| compound | space group | functional | result |
|---|---|---|---|
| CaGaH5 | P2_1, monoclinic | r²SCAN | lowest optical-branch frequency at the BZ center (negative for an imaginary mode) 66.41 cm⁻¹; mean clamped-ion dielectric constant 4.333; directionally averaged long-wavelength refractive index 2.082 |
| FeCoB | Ima2, orthorhombic | PBEsol | volume 8.5 Å3/atom |